Relaxed structures from a DFT study of these cases, among others:
- the reaction H(surface) + HCl(g) → Cl(surface) + H2(g) on diamond(111), with one H on each top C atom, after replacing 1.1 H per nm² by Cl
- the reaction H(surface) + 1/2 Cl2(g) → Cl(surface) + 1/2 H2(g) on diamond(111), with one H on each top C atom, after replacing 1.1 H per nm² by Cl
- the removal of one surface atom as CCl(g) on diamond(111), with one H on each top C atom, after replacing 1.1 H per nm² by Cl
- the removal of one surface atom as CH(g) on diamond(111), with one H on each top C atom
- the reaction H(surface) + HCl(g) → Cl(surface) + H2(g) on diamond(111), with one H on each top C atom, after replacing 4.6 H per nm² by Cl
- the reaction H(surface) + 1/2 Cl2(g) → Cl(surface) + 1/2 H2(g) on diamond(111), with one H on each top C atom, after replacing 4.6 H per nm² by Cl
- the removal of one surface atom as CCl(g) on diamond(111), with one H on each top C atom, after replacing 4.6 H per nm² by Cl
- the removal of one surface atom as CCl2(g) on diamond(111), with one H on each top C atom, after replacing 4.6 H per nm² by Cl

They can include metastable forms and reference structures, such as a clean host or a free molecule. Learned potentials proposed many of the starting structures, and made any amorphous part.

The surface at one coverage (C96ClH31), relaxed in r2SCAN+rVV10 with the first 48 atoms held:
128
Lattice="10.0616 0 0 -5.0308 8.7136 0 0 0 26" pbc="T T F"
H 1.258 0.726 2
H 3.773 0.726 2
H 6.288 0.726 2
H 8.804 0.726 2
H 0 2.905 2
H 2.515 2.905 2
H 5.031 2.905 2
H 7.546 2.905 2
H -1.258 5.083 2
H 1.258 5.083 2
H 3.773 5.083 2
H 6.288 5.083 2
H -2.515 7.261 2
H 0 7.261 2
H 2.515 7.261 2
H 5.031 7.261 2
C 1.258 0.726 3.101
C 3.773 0.726 3.101
C 6.288 0.726 3.101
C 8.804 0.726 3.101
C 0 2.905 3.101
C 2.515 2.905 3.101
C 5.031 2.905 3.101
C 7.546 2.905 3.101
C -1.258 5.083 3.101
C 1.258 5.083 3.101
C 3.773 5.083 3.101
C 6.288 5.083 3.101
C -2.515 7.261 3.101
C 0 7.261 3.101
C 2.515 7.261 3.101
C 5.031 7.261 3.101
C 0 0 3.615
C 2.515 0 3.615
C 5.031 0 3.615
C 7.546 0 3.615
C -1.258 2.178 3.615
C 1.258 2.178 3.615
C 3.773 2.178 3.615
C 6.288 2.178 3.615
C -2.515 4.357 3.615
C 0 4.357 3.615
C 2.515 4.357 3.615
C 5.031 4.357 3.615
C -3.773 6.535 3.615
C -1.258 6.535 3.615
C 1.258 6.535 3.615
C 3.773 6.535 3.615
C 0 0 5.155
C 2.515 0 5.158
C 5.031 0 5.155
C 7.546 0 5.155
C -1.258 2.178 5.155
C 1.258 2.178 5.158
C 3.773 2.178 5.158
C 6.289 2.179 5.155
C -2.515 4.357 5.153
C 0 4.357 5.158
C 2.515 4.357 5.158
C 5.031 4.357 5.158
C -3.773 6.535 5.153
C -1.258 6.535 5.153
C 1.258 6.535 5.155
C 3.773 6.535 5.155
C -0.001 1.452 5.668
C 2.515 1.456 5.671
C 5.031 1.452 5.668
C 7.546 1.452 5.667
C -1.259 3.631 5.666
C 1.261 3.629 5.671
C 3.77 3.629 5.671
C 6.289 3.631 5.666
C -2.515 5.809 5.666
C -0.001 5.81 5.666
C 2.515 5.81 5.668
C 5.031 5.81 5.666
C -3.773 7.987 5.666
C -1.258 7.987 5.666
C 1.258 7.988 5.667
C 3.773 7.987 5.667
C 2.515 1.445 7.232
C -0.002 1.451 7.214
C 5.033 1.451 7.214
C 7.546 1.452 7.214
C -1.259 3.631 7.211
C 1.252 3.634 7.232
C 3.779 3.634 7.232
C 6.29 3.631 7.211
C -2.515 5.809 7.214
C -0.001 5.81 7.211
C 2.515 5.811 7.214
C 5.032 5.81 7.211
C -3.773 7.986 7.211
C -1.257 7.986 7.211
C 1.258 7.987 7.214
C 3.773 7.987 7.214
C 1.252 0.719 7.706
C 3.779 0.719 7.706
C 6.289 0.726 7.702
C 8.803 0.726 7.702
C -0.009 2.903 7.706
C 2.515 2.905 7.701
C 5.04 2.903 7.706
C 7.546 2.905 7.7
C -1.258 5.083 7.7
C 1.255 5.091 7.706
C 3.776 5.091 7.706
C 6.289 5.083 7.7
C -2.515 7.261 7.7
C -0.001 7.261 7.7
C 2.515 7.262 7.702
C 5.032 7.261 7.7
H 1.246 0.706 8.805
H 3.785 0.706 8.805
H 6.288 0.726 8.806
H 8.804 0.726 8.806
H -0.023 2.904 8.805
H 5.054 2.904 8.805
H 7.546 2.907 8.804
H -1.256 5.082 8.804
H 1.246 5.103 8.805
H 3.784 5.104 8.805
H 6.286 5.082 8.804
H -2.516 7.264 8.804
H -0.003 7.26 8.804
H 2.515 7.261 8.806
H 5.033 7.26 8.804
Cl 2.515 2.904 9.576

The surface at one coverage (C96Cl4H28), relaxed in r2SCAN+rVV10 with the first 48 atoms held:
128
Lattice="10.0616 0 0 -5.0308 8.7136 0 0 0 26" pbc="T T F"
H 1.258 0.726 2
H 3.773 0.726 2
H 6.288 0.726 2
H 8.804 0.726 2
H 0 2.905 2
H 2.515 2.905 2
H 5.031 2.905 2
H 7.546 2.905 2
H -1.258 5.083 2
H 1.258 5.083 2
H 3.773 5.083 2
H 6.288 5.083 2
H -2.515 7.261 2
H 0 7.261 2
H 2.515 7.261 2
H 5.031 7.261 2
C 1.258 0.726 3.101
C 3.773 0.726 3.101
C 6.288 0.726 3.101
C 8.804 0.726 3.101
C 0 2.905 3.101
C 2.515 2.905 3.101
C 5.031 2.905 3.101
C 7.546 2.905 3.101
C -1.258 5.083 3.101
C 1.258 5.083 3.101
C 3.773 5.083 3.101
C 6.288 5.083 3.101
C -2.515 7.261 3.101
C 0 7.261 3.101
C 2.515 7.261 3.101
C 5.031 7.261 3.101
C 0 0 3.615
C 2.515 0 3.615
C 5.031 0 3.615
C 7.546 0 3.615
C -1.258 2.178 3.615
C 1.258 2.178 3.615
C 3.773 2.178 3.615
C 6.288 2.178 3.615
C -2.515 4.357 3.615
C 0 4.357 3.615
C 2.515 4.357 3.615
C 5.031 4.357 3.615
C -3.773 6.535 3.615
C -1.258 6.535 3.615
C 1.258 6.535 3.615
C 3.773 6.535 3.615
C 0 0 5.153
C 2.515 0 5.153
C 5.031 0 5.153
C 7.546 0 5.153
C -1.258 2.178 5.157
C 1.258 2.179 5.157
C 3.773 2.178 5.157
C 6.289 2.179 5.157
C -2.516 4.357 5.153
C 0 4.357 5.153
C 2.515 4.357 5.153
C 5.031 4.357 5.153
C -3.773 6.536 5.157
C -1.258 6.535 5.157
C 1.258 6.536 5.157
C 3.773 6.535 5.157
C 0.004 1.45 5.667
C 2.512 1.45 5.667
C 5.035 1.45 5.667
C 7.542 1.45 5.667
C -1.258 3.631 5.665
C 1.258 3.635 5.669
C 3.773 3.631 5.665
C 6.288 3.635 5.669
C -2.519 5.807 5.667
C 0.004 5.807 5.667
C 2.512 5.807 5.667
C 5.035 5.807 5.667
C -3.773 7.992 5.669
C -1.258 7.988 5.665
C 1.258 7.992 5.669
C 3.773 7.988 5.665
C -0.004 1.455 7.22
C 2.52 1.455 7.22
C 5.027 1.455 7.22
C 7.551 1.455 7.22
C -1.258 3.631 7.203
C 1.258 3.626 7.225
C 3.773 3.631 7.203
C 6.288 3.626 7.225
C -2.511 5.811 7.22
C -0.004 5.811 7.22
C 2.52 5.811 7.22
C 5.027 5.811 7.22
C -3.773 7.983 7.225
C -1.258 7.988 7.203
C 1.258 7.983 7.225
C 3.773 7.988 7.203
C 1.258 0.727 7.7
C 3.773 0.723 7.701
C 6.289 0.727 7.7
C 8.804 0.723 7.701
C -0.008 2.906 7.703
C 2.523 2.906 7.703
C 5.023 2.906 7.703
C 7.554 2.906 7.703
C -1.258 5.08 7.701
C 1.258 5.084 7.7
C 3.773 5.08 7.701
C 6.288 5.084 7.7
C -2.508 7.263 7.703
C -0.008 7.263 7.703
C 2.523 7.263 7.703
C 5.023 7.263 7.703
H 3.773 0.723 8.795
H 8.804 0.723 8.795
H -0.023 2.905 8.797
H 2.538 2.905 8.797
H 5.008 2.905 8.797
H 7.569 2.905 8.797
H -1.258 5.08 8.795
H 3.773 5.08 8.795
H -2.493 7.261 8.797
H -0.023 7.261 8.797
H 2.538 7.261 8.797
H 5.008 7.261 8.797
Cl 1.258 0.73 9.553
Cl 6.288 0.73 9.553
Cl 1.258 5.086 9.553
Cl 6.288 5.086 9.553

The surface at one coverage (C96Cl8H24), relaxed in r2SCAN+rVV10 with the first 48 atoms held:
128
Lattice="10.0616 0 0 -5.0308 8.7136 0 0 0 26" pbc="T T F"
H 1.258 0.726 2
H 3.773 0.726 2
H 6.288 0.726 2
H 8.804 0.726 2
H 0 2.905 2
H 2.515 2.905 2
H 5.031 2.905 2
H 7.546 2.905 2
H -1.258 5.083 2
H 1.258 5.083 2
H 3.773 5.083 2
H 6.288 5.083 2
H -2.515 7.261 2
H 0 7.261 2
H 2.515 7.261 2
H 5.031 7.261 2
C 1.258 0.726 3.101
C 3.773 0.726 3.101
C 6.288 0.726 3.101
C 8.804 0.726 3.101
C 0 2.905 3.101
C 2.515 2.905 3.101
C 5.031 2.905 3.101
C 7.546 2.905 3.101
C -1.258 5.083 3.101
C 1.258 5.083 3.101
C 3.773 5.083 3.101
C 6.288 5.083 3.101
C -2.515 7.261 3.101
C 0 7.261 3.101
C 2.515 7.261 3.101
C 5.031 7.261 3.101
C 0 0 3.615
C 2.515 0 3.615
C 5.031 0 3.615
C 7.546 0 3.615
C -1.258 2.178 3.615
C 1.258 2.178 3.615
C 3.773 2.178 3.615
C 6.288 2.178 3.615
C -2.515 4.357 3.615
C 0 4.357 3.615
C 2.515 4.357 3.615
C 5.031 4.357 3.615
C -3.773 6.535 3.615
C -1.258 6.535 3.615
C 1.258 6.535 3.615
C 3.773 6.535 3.615
C 2.514 0.004 5.155
C 7.545 0 5.157
C -1.255 2.176 5.155
C 1.256 2.179 5.157
C 3.773 2.177 5.157
C 6.288 2.182 5.155
C -0.001 4.361 5.155
C 2.518 4.354 5.155
C 5.029 4.357 5.157
C 7.546 4.355 5.157
C -3.77 6.532 5.155
C -1.259 6.535 5.157
C 1.257 6.534 5.157
C 3.772 6.539 5.155
C 0.003 8.711 5.155
C 5.03 8.712 5.157
C 0.004 1.441 5.676
C 2.507 1.461 5.675
C 5.033 1.454 5.659
C 7.548 1.453 5.659
C -1.256 3.632 5.659
C 1.26 3.631 5.659
C 3.777 3.619 5.676
C 6.28 3.64 5.675
C -2.511 5.798 5.675
C -0.008 5.818 5.675
C 2.517 5.811 5.659
C 5.033 5.81 5.659
C -3.771 7.989 5.659
C -1.255 7.988 5.659
C 1.262 7.976 5.675
C 3.765 7.997 5.675
C 0.006 1.447 7.248
C 5.036 1.438 7.192
C 2.514 1.46 7.248
C 7.536 1.464 7.192
C -1.253 3.616 7.192
C 1.248 3.642 7.192
C 3.779 3.625 7.248
C 6.287 3.639 7.248
C -2.509 5.803 7.248
C -0.002 5.817 7.248
C 2.52 5.795 7.192
C 5.021 5.82 7.192
C -3.768 7.973 7.192
C -1.268 7.999 7.192
C 1.264 7.982 7.248
C 3.771 7.996 7.248
C 1.274 0.693 7.726
C 3.773 0.735 7.684
C 6.296 0.721 7.684
C 8.783 0.757 7.726
C 0.007 2.9 7.684
C 2.495 2.935 7.726
C 5.047 2.871 7.726
C 7.546 2.913 7.684
C -1.241 5.05 7.726
C 1.257 5.091 7.684
C 3.78 5.078 7.684
C 6.268 5.114 7.726
C 2.532 7.228 7.726
C -2.508 7.257 7.684
C -0.021 7.292 7.726
C 5.03 7.27 7.684
H 3.786 0.732 8.767
H 6.3 0.735 8.767
H 0.011 2.913 8.767
H 7.559 2.91 8.767
H 1.271 5.088 8.767
H 3.784 5.092 8.767
H -2.504 7.27 8.767
H 5.044 7.267 8.767
Cl 1.417 0.45 9.545
Cl 8.644 1.002 9.545
Cl 5.19 2.628 9.545
Cl 2.355 3.181 9.545
Cl -1.099 4.806 9.545
Cl 6.128 5.359 9.545
Cl 2.675 6.985 9.545
Cl -0.16 7.537 9.545

The surface at one coverage (C96Cl12H20), relaxed in r2SCAN+rVV10 with the first 48 atoms held:
128
Lattice="10.0616 0 0 -5.0308 8.7136 0 0 0 26" pbc="T T F"
H 1.258 0.726 2
H 3.773 0.726 2
H 6.288 0.726 2
H 8.804 0.726 2
H 0 2.905 2
H 2.515 2.905 2
H 5.031 2.905 2
H 7.546 2.905 2
H -1.258 5.083 2
H 1.258 5.083 2
H 3.773 5.083 2
H 6.288 5.083 2
H -2.515 7.261 2
H 0 7.261 2
H 2.515 7.261 2
H 5.031 7.261 2
C 1.258 0.726 3.101
C 3.773 0.726 3.101
C 6.288 0.726 3.101
C 8.804 0.726 3.101
C 0 2.905 3.101
C 2.515 2.905 3.101
C 5.031 2.905 3.101
C 7.546 2.905 3.101
C -1.258 5.083 3.101
C 1.258 5.083 3.101
C 3.773 5.083 3.101
C 6.288 5.083 3.101
C -2.515 7.261 3.101
C 0 7.261 3.101
C 2.515 7.261 3.101
C 5.031 7.261 3.101
C 0 0 3.615
C 2.515 0 3.615
C 5.031 0 3.615
C 7.546 0 3.615
C -1.258 2.178 3.615
C 1.258 2.178 3.615
C 3.773 2.178 3.615
C 6.288 2.178 3.615
C -2.515 4.357 3.615
C 0 4.357 3.615
C 2.515 4.357 3.615
C 5.031 4.357 3.615
C -3.773 6.535 3.615
C -1.258 6.535 3.615
C 1.258 6.535 3.615
C 3.773 6.535 3.615
C 5.033 0.002 5.135
C -0.001 4.355 5.148
C 7.543 4.358 5.148
C -1.258 6.538 5.138
C 1.264 6.531 5.134
C 2.523 8.709 5.146
C 0.006 0.003 5.184
C 2.508 0.006 5.167
C 1.249 2.187 5.185
C 3.768 2.178 5.16
C 6.287 2.175 5.15
C 8.799 2.171 5.168
C 2.515 4.355 5.166
C 5.03 4.355 5.157
C -3.772 6.538 5.163
C 3.782 6.534 5.166
C -1.26 3.626 5.645
C 0.005 5.806 5.633
C -1.26 7.994 5.635
C 1.267 7.986 5.624
C 7.533 1.434 5.672
C -0.006 1.457 5.712
C 2.5 1.465 5.686
C 5.034 1.452 5.652
C 1.25 3.644 5.699
C 3.774 3.622 5.676
C 6.282 3.63 5.653
C -2.517 5.82 5.653
C 2.517 5.805 5.662
C 5.046 5.804 5.683
C -3.769 7.984 5.708
C 3.788 7.992 5.68
C 1.259 7.962 7.141
C 5.018 1.434 7.209
C -1.276 3.636 7.194
C 3.779 3.63 7.232
C 6.301 3.614 7.204
C -2.486 5.809 7.205
C -0.008 5.82 7.191
C 2.528 5.82 7.198
C -1.239 8 7.179
C 3.775 7.983 7.236
C 7.518 1.435 7.268
C -0.017 1.465 7.32
C 2.51 1.462 7.276
C 1.243 3.666 7.303
C 5.05 5.786 7.252
C -3.758 7.975 7.327
C 0.006 7.261 7.526
C 3.767 0.727 7.596
C 7.539 2.892 7.591
C -1.249 5.083 7.566
C 6.231 0.652 7.71
C 5.048 2.884 7.712
C 3.78 5.073 7.7
C 6.349 5.055 7.722
C 1.252 5.16 7.738
C -2.441 7.256 7.744
C 2.521 7.264 7.658
C 1.259 0.729 7.796
C 8.77 0.72 7.772
C 2.515 2.936 7.767
C -0.047 2.951 7.774
C 5.02 7.224 7.774
H 2.49 7.281 8.738
H 3.753 5.069 8.784
Cl 5.832 0.127 9.455
Cl 8.514 0.742 9.55
Cl 5.187 2.74 9.489
Cl 2.536 3.15 9.55
Cl -0.382 3.253 9.526
Cl 6.772 4.883 9.474
Cl 1.187 5.638 9.515
Cl -1.914 7.257 9.494
Cl 1.324 0.708 9.578
Cl 4.825 6.971 9.566
H 3.58 0.857 10.908
H 4.57 4.462 11.181
Cl 3.757 0.894 12.182
Cl 4.036 5.01 12.216

The surface at one coverage (C96Cl16H16), relaxed in r2SCAN+rVV10 with the first 48 atoms held:
128
Lattice="10.0616 0 0 -5.0308 8.7136 0 0 0 26" pbc="T T F"
H 1.258 0.726 2
H 3.773 0.726 2
H 6.288 0.726 2
H 8.804 0.726 2
H 0 2.905 2
H 2.515 2.905 2
H 5.031 2.905 2
H 7.546 2.905 2
H -1.258 5.083 2
H 1.258 5.083 2
H 3.773 5.083 2
H 6.288 5.083 2
H -2.515 7.261 2
H 0 7.261 2
H 2.515 7.261 2
H 5.031 7.261 2
C 1.258 0.726 3.101
C 3.773 0.726 3.101
C 6.288 0.726 3.101
C 8.804 0.726 3.101
C 0 2.905 3.101
C 2.515 2.905 3.101
C 5.031 2.905 3.101
C 7.546 2.905 3.101
C -1.258 5.083 3.101
C 1.258 5.083 3.101
C 3.773 5.083 3.101
C 6.288 5.083 3.101
C -2.515 7.261 3.101
C 0 7.261 3.101
C 2.515 7.261 3.101
C 5.031 7.261 3.101
C 0 0 3.615
C 2.515 0 3.615
C 5.031 0 3.615
C 7.546 0 3.615
C -1.258 2.178 3.615
C 1.258 2.178 3.615
C 3.773 2.178 3.615
C 6.288 2.178 3.615
C -2.515 4.357 3.615
C 0 4.357 3.615
C 2.515 4.357 3.615
C 5.031 4.357 3.615
C -3.773 6.535 3.615
C -1.258 6.535 3.615
C 1.258 6.535 3.615
C 3.773 6.535 3.615
C 0.007 0.001 5.22
C 2.518 0.006 5.216
C 7.535 0.011 5.164
C 1.245 2.191 5.162
C 3.78 2.179 5.217
C 6.292 2.184 5.222
C 8.807 2.164 5.166
C 2.518 4.342 5.169
C -2.509 4.358 5.221
C 0.003 4.364 5.219
C 5.019 4.368 5.165
C -1.27 6.548 5.164
C 1.265 6.537 5.219
C 3.777 6.541 5.221
C 6.292 6.52 5.166
C 0.003 8.698 5.169
C 0.004 1.452 5.557
C 7.547 1.456 5.558
C 1.256 3.636 5.556
C 3.778 3.63 5.557
C -2.512 5.809 5.557
C 5.031 5.813 5.558
C -1.26 7.993 5.556
C 1.263 7.988 5.557
C 5.05 1.418 5.699
C 2.494 1.488 5.691
C -1.238 3.598 5.698
C 6.268 3.666 5.699
C -0.02 5.846 5.696
C 2.535 5.774 5.699
C -3.753 7.954 5.697
C 3.754 8.023 5.697
Cl 5.226 1.118 7.48
Cl 2.323 1.789 7.46
Cl -1.061 3.3 7.478
Cl 6.092 3.973 7.481
Cl 2.708 5.472 7.48
Cl -0.195 6.156 7.473
Cl -3.575 7.653 7.478
Cl 3.579 8.325 7.475
Cl 0.126 1.468 9.96
Cl 3.351 3.341 10.013
Cl 1.382 8.001 10.017
Cl -2.376 5.833 10.076
C 0.411 1.641 11.799
C 2.967 3.117 11.82
C -2.104 5.998 11.928
C 1.667 8.175 11.856
C 2.94 1.608 12.044
C 1.646 3.848 12.046
C 1.72 0.904 12.057
C 6.71 0.967 12.1
C 0.427 3.142 12.056
C -0.818 3.832 12.147
C 2.977 7.433 12.103
C -3.337 8.194 12.147
C 4.181 0.916 12.15
C 5.467 1.658 12.166
C 7.929 1.671 12.154
C 7.953 3.094 12.165
C -0.795 5.255 12.159
C 1.668 5.268 12.154
C 0.424 5.959 12.216
C 2.954 6.01 12.17
C 5.441 7.446 12.166
C -2.092 7.503 12.158
C 4.196 8.137 12.156
C -0.873 8.207 12.214
C 5.49 3.079 12.281
C 6.709 3.784 12.264
C 4.196 5.32 12.283
C 5.416 6.023 12.265
C 9.238 0.928 12.392
C 4.172 3.812 12.522
C 6.724 5.286 12.526
C 0.435 7.464 12.467
Cl -0.561 1.081 14.244
Cl 3.814 3.603 14.334
Cl 0.714 7.627 14.306
Cl -3.051 5.45 14.366
